We ran ωB97M-V//ωB97X-D3(BJ) on gaseous Co2(CO)8 (name: dicobalt octacarbonyl) (remark: spin-contaminated) and found that its E(anion, optimized) − E(anion, neutral geometry) is -0.68 eV.